Simulation summary

r²SCAN predicts that CsCdTlCl6 (space group P312, No. 149) ((0001) biaxial strain, ε = -1.5%) has a min. optical phonon freq. at Γ (imag. as negative) of 43.60 cm^-1, a mean high-frequency relative permittivity of 2.764 and an isotropically averaged refractive index n(λ → ∞) of 1.663.
MACE-MPA-0+D3(BJ) (machine-learned potential) predicts that Zn2Ga2O5 (space group R3m, No. 160) has a V/N of 11.2 Å³/atom.
SevenNet-l3i5 (machine-learned potential) gives HfZr2NiRu2 (space group I4mm, No. 107) a Voigt–Reuss–Hill shear modulus of 32.50 GPa, an aggregate Young's modulus Y (VRH) of 91.76 GPa, a highest phonon frequency at q = 0 for the cell used in the calculation of 196.9 cm^-1, a Hill-averaged Poisson ratio of 0.412, a longitudinal sound speed in the polycrystalline material of 4.659 km s⁻¹ and an aggregate shear-wave velocity VS of 1.804 km s⁻¹.
GGA-PBEsol predicts that SrHfO3 (space group C2/m) has a total (electronic + ionic) dielectric constant of 12.8. In experiments on SrHfO3 (Pnma), the static permittivity is 31 (ceramic, at 1 MHz).
HISS predicts that CdHg3S2Te2 (space group R3m) has a V/N of 29.8 Å³/atom.
HSE gives K2CoO2F (space group P-3m1) (remark: doubtful) a reciprocal of the direction-averaged inverse hole effective mass of 3.466 m₀.
PBE0 gives CaLa2TiO6 (space group R3, No. 146) a calculated minimum direct energy gap of 6.079 eV.
PET-OMat-S (machine-learned potential) predicts that V4Cr2N3 (space group C2) has a Voigt–Reuss–Hill shear modulus of 129.3 GPa, an aggregate Young's modulus Y (VRH) of 333.8 GPa, a Hill-averaged Poisson ratio of 0.291, a longitudinal sound speed in the polycrystalline material of 8.318 km s⁻¹, an aggregate shear-wave velocity VS of 4.520 km s⁻¹ and an elastic-constant Debye temperature TD of 692.4 K.
optB88-vdW predicts that Ni3SnN (space group Pm-3m, No. 221) ((111)-plane biaxial strain: +3%, cell clamped out of plane) has an average DOS within approximately ±0.2 eV of the Fermi level of 0.934 states/eV per atom, an E_strain of 24.04 meV atom⁻¹ and an average in-plane stress (tensile positive) of 9.036 GPa.
M11 gives silica (SiO2) (space group R32, No. 155) (pressurized to 20 GPa) a calculated band gap of 11.71 eV. When SiO2 (α-quartz, P3121) at ambient pressure is measured, the band gap is 8.9 eV.
revTPSS predicts that L10 VIr has a formation enthalpy of -0.50 eV atom⁻¹.
r²SCAN predicts that YWN3 (space group Pm, No. 6) has a lattice parameter a of 4.050 Å, a lattice parameter b of 3.623 Å, a c of 5.571 Å, a mass per unit volume of 6.839 g cm⁻³, a mean NN distance of 1.950 Å and a β (conventional cell) of 110.8 deg.
GGA-PBEsol predicts that Hf2PdGa (space group Fm-3m) has a formation enthalpy of -0.46 eV atom⁻¹.
HSE predicts that SrPtGa2Si (space group I4mm, No. 107) has a calculated band gap of 0.00 eV.
optB88-vdW predicts that TaGaOCl4 (space group C2, No. 5) has a V/N of 22.3 Å³/atom.
r²SCAN predicts that CdHgZn2Te4 (space group P3m1, No. 156) has a reciprocal of the direction-averaged inverse hole effective mass of 0.181 m₀.
r²SCAN gives Cu6SnTeSe4S4 (space group Imm2, No. 44) (remark: without LO-TO splitting) a maximum zone-center phonon frequency (no LO-TO splitting) of 352 cm^-1.
TM gives CoCu7 (space group Fm-3m) (remark: not the ground state) a total magnetic moment per atom of 0.17 μB per atom.
GGA-PBEsol gives Mg4AlNbO8 (space group F-43m, No. 216) a bulk modulus B of 158 GPa.
PET-OMat-S (machine-learned potential) predicts that TiSn (space group P63/mmc, No. 194) (remark: without LO-TO splitting) has a maximum zone-center phonon frequency (no LO-TO splitting) of 261 cm^-1.
PET-OMat-S (machine-learned potential) gives CdCuGe2P4 (space group I-4, No. 82) a bulk modulus B of 72 GPa.
MS2 predicts that K2Rb2SSe (space group P4mm, No. 99) has an energy at which optical absorption first reaches 10 per micrometre of 3.424 eV, an optical reflectance for 589 nm light of 11.73 %, an optical constant n at 589 nm of 2.042, an optical extinction coefficient at a wavelength of 589 nm of 0.000, an optical constant n at 193 nm of 1.384 and an optical extinction coefficient at a wavelength of 193 nm of 1.039.
HSE predicts that MgIn2 (space group P-62m, No. 189) (remark: doubtful: it includes the strain energy of another functional's geometry) has a formation enthalpy of -0.03 eV atom⁻¹.
PBEsol on HSE06 bands+SOC gives MgZn2S2Se (space group P3m1, No. 156) an orientation-averaged electron mobility at 300 K of 382.6 cm²/Vs, a basal-plane component of the electron mobility tensor at 300 K of 392.4 cm²/Vs, a μe along c at 300 K of 363.2 cm²/Vs, a directionally averaged hole mobility at 300 K of 40.33 cm²/Vs, a μh,ab (300 K) of 60.05 cm²/Vs and a c-axis hole mobility at 300 K of 0.877 cm²/Vs.